Computed values

Task: estimate the r2SCAN+rVV10 result for La-doped monoclinic Hf0.5Zr0.5O2 (P21/c) with 6.25% of cation sites doped, charge-compensating O vacancies on 1.56% of O sites and uncompensated O vacancies on a further 3.12% (unstressed, disorder represented by a single Hf15Zr15La2O61 quasirandom cell).
Answer: average Bader charge of La 2.04 e, average Bader charge of Hf 2.66 e, average Bader charge of Zr 2.58 e and average Bader charge of O -1.36 e